With B2GP-PLYP-D3(BJ)//ωB97X-D3(BJ), we obtain for the reaction MoO$_2$(NH$_2$)(g) → MoO(NH$_2$)(g) + O(g) (remark: not checked against measurements) a bond dissociation energy at 0 K of 6.80 eV.
With CCSD(T)//ωB97X-D3(BJ), we obtain for the reaction SiH$_2$BrI(g) → SiH$_2$Br(g) + I(g) (remark: not checked against measurements) a bond dissociation energy at 0 K of 3.08 eV.
With PBE0-D3(BJ)//ωB97X-D3(BJ), we obtain for the reaction YCl$_2$I(g) → YClI(g) + Cl(g) (remark: not checked against measurements) a bond dissociation energy at 0 K of 5.26 eV.
Calculations on the gas-phase dissociation Mg(iPr)Cl → Mg(iPr) + Cl with CCSD(T)//ωB97X-D3(BJ) (remark: not checked against measurements) yield a bond dissociation energy at 0 K of 4.86 eV.